DFT results

With CHGNet 0.3.0 (machine-learned potential), we obtain for hexagonal TaGe2 [P6_222, No. 180] (biaxial ε_∥ = +2.25%, (0001) plane) an energy difference ΔE with respect to the unstrained lattice of 9.399 meV/atom and a mean biaxial stress (tension positive) of 3.701 GPa.
Calculations on cubic ZrCs2I6 [Fm-3m, No. 225] (+1.6% (001) biaxial strain, out-of-plane dimension fixed) with GGA-PBEsol yield an energy difference ΔE with respect to the unstrained lattice of 1.492 meV/atom and a mean biaxial stress (tension positive) of 0.346 GPa.